First-principles data

bare Co(0001) surface, tricarbonyl(trimethylenemethane)ruthenium adsorbed on a full inhibitor layer of acetylacetone (enol) (bound by Hacac → C5H7O2* + ½ H2; 2.7 per nm²), simulation cell cross-section 1.47 nm² | optB88-vdW//r²SCAN+rVV10 (remark: not checked against measurements) | E_ads of the molecule (negative = bound): -0.63 eV
amorphous SiO2 with 4.1 OH/nm², GeCl4 adsorbed, simulation cell cross-section 1.45 nm² | r²SCAN+rVV10 (remark: not checked against measurements; one patch of a glass that a learned potential made; the reference surface relaxed to a lower form; the slab has a lower form) | E_ads of the molecule (negative = bound): -0.61 eV
bare Mo(110) surface, bis(ethylbenzene)molybdenum adsorbed on a full inhibitor layer of bis(dimethylamino)dimethylsilane (bound by SiMe2(NMe2)2 → SiC6H17N2* + ½ H2; 2.0 per nm²), less one molecule per cell,, simulation cell cross-section 1.54 nm² | optB88-vdW//r²SCAN+rVV10 (remark: not checked against measurements; a structure isn't fully relaxed) | E_ads of the molecule (negative = bound): -2.16 eV
bare Ru(0001), (1,3-cyclohexadiene)(p-cymene)ruthenium adsorbed on a full inhibitor layer of (dimethylamino)trimethylsilane (bound by SiMe3(NMe2) → SiC5H14N* + ½ H2; 1.9 per nm²), less one molecule per cell,, 1.57 nm² cell | r²SCAN+rVV10 (remark: not checked against measurements) | E_ads of the molecule (negative = bound): -2.11 eV
pristine (100) surface of TiN, bis(cyclopentadienyl)ruthenium adsorbed on a full inhibitor layer of acetic acid (bound by AcOH → C2H3O2* + ½ H2; 5.6 per nm²), less one molecule per cell,, simulation cell cross-section 1.78 nm² | optB88-vdW//r²SCAN+rVV10 (remark: not checked against measurements) | E_ads of the molecule (negative = bound): -1.22 eV
amorphous Si3N4 with 4.3 F and 4.3 NH per nm², (cyclopentadienyl)tris(dimethylamido)hafnium adsorbed, 1.16 nm² cell | HSE06-D3(BJ)//r²SCAN+rVV10 (remark: not checked against measurements; one patch of a glass that a learned potential made; the adsorbed molecule has a nearly broken bond; the slab has a lower form) | E_ads of the molecule (negative = bound): -1.22 eV
bare W(110) surface, HfCl4 adsorbed on a full inhibitor layer of benzotriazole (bound by benzotriazole → C6H5N3*; 2.0 per nm²), less one molecule per cell,, simulation cell cross-section 1.48 nm² | r²SCAN+rVV10 (remark: not checked against measurements) | E_ads of the molecule (negative = bound): -3.23 eV
amorphous Al2O3 with 7.2 OH/nm², WCl5 adsorbed on a full inhibitor layer of aniline (bound by aniline + OH* → C6H6N* + H2O; 4.5 per nm²), simulation cell cross-section 1.11 nm² | HSE06-D3(BJ)//r²SCAN+rVV10 (remark: not checked against measurements; its electronic state is in doubt; one patch of a glass that a learned potential made; the slab has a lower form) | E_ads of the molecule (negative = bound): -0.50 eV
amorphous TiO2 with 4.1 OH per nm², bis(ethylbenzene)molybdenum adsorbed, 1.46 nm² cell | HSE06-D3(BJ)//r²SCAN+rVV10 (remark: not checked against measurements; an electron probably moves on adsorption; one patch of a glass that a learned potential made; the adsorbed molecule is an ion) | E_ads of the molecule (negative = bound): -2.05 eV
AlN(0001) slab in which three of every four top aluminum atoms carry NH2 and the fourth carries NH3, MoOF4 adsorbed, simulation cell cross-section 1.00 nm² | ωB97M-V//r²SCAN+rVV10 (remark: not checked against measurements; includes a surface proton's move; the polar slab has an unscreened field) | E_ads of the molecule (negative = bound): -0.94 eV
bare Pt(111) surface, HfCl4 adsorbed on a full inhibitor layer of bis(dimethylamino)dimethylsilane (bound by SiMe2(NMe2)2 → SiC6H17N2* + ½ H2; 1.2 per nm²), simulation cell cross-section 1.67 nm² | optB88-vdW//r²SCAN+rVV10 (remark: not checked against measurements) | E_ads of the molecule (negative = bound): -2.49 eV
amorphous HfO2 with 6.7 OH/nm², MoOF4 adsorbed, simulation cell cross-section 1.19 nm² | r²SCAN+rVV10 (remark: not checked against measurements; includes a rearrangement of the surface; one patch of a glass that a learned potential made; the adsorbed molecule has a nearly broken bond) | E_ads of the molecule (negative = bound): -2.36 eV
hydroxylated m-ZrO2(-111) with 4.5 bridging OH/nm², MoOF4 adsorbed, simulation cell cross-section 1.33 nm² | optB88-vdW//r²SCAN+rVV10 (remark: not checked against measurements; includes a rearrangement of the surface) | E_ads of the molecule (negative = bound): -2.73 eV
bare Cu(111) surface, pyrrole adsorbed, simulation cell cross-section 0.88 nm² | optB88-vdW//r²SCAN+rVV10 (remark: not checked against measurements) | E_ads of the molecule (negative = bound): -0.70 eV
amorphous Ta2O5 with 4.7 OH/nm², aniline adsorbed, simulation cell cross-section 1.27 nm² | optB88-vdW//r²SCAN+rVV10 (remark: not checked against measurements; one patch of a glass that a learned potential made; the slab has a lower form) | E_ads of the molecule (negative = bound): -1.59 eV